Computed values

compound, space group, system, functional, remark, IP [eV], experiment
ordered Ga0.25Al0.75As(0 1 0) surface, Cm, 6.0 Å thin film, r²SCAN, -, 5.66, -
ZnHgMgTe3(11-20) surface, P3m1, 6.7 Å thin film, PBE+D3, -, 5.19, -
ZnGaInO4(11-20) surface, R3m, 8.4 Å thin film, GGA-PBE, -, 6.08, -
ordered W0.25Mo0.75O3, Amm2, "nanosheet, 1-layer slab", HSE06@PBE, doubtful, 9.18, -
monoclinic Li2CO3(0 0 1) surface, -, 11.5 Å thin film, GGA-PBE, -, 6.04, -
triclinic RuP4(0 0 1) surface, -, 18.5 Å thin film, DFT-LDA, -, 5.28, -
YLaO3(11-20) surface, P3m1, 3.8 Å thin film, HSE06@PBE, -, 5.53, -
InSb, -, "film, in (110) orientation,, approx. thickness 9 Å, N instead of the outermost Sb", HSE, -, 5.14, -
GaAlIn3N2As3(0 1 0) surface, Cm, 7.8 Å thin film, r²SCAN, -, 5.24, -
AlN(10-10) surface, -, 8.1 Å thin film, GGA-PBEsol, -, 5.71, "AlN (P63mc): ionisation energy = 9.5 eV (air-exposed epitaxial film, unchanged after sputter and anneal, synchrotron ARUPS)"
Al3PAs2(11-20) surface, P3m1, 9.9 Å thin film, GGA-PBEsol, -, 5.46, -
ZrSSe, P3m1, "nanosheet, 4L", optB88-vdW, doubtful, 5.53, -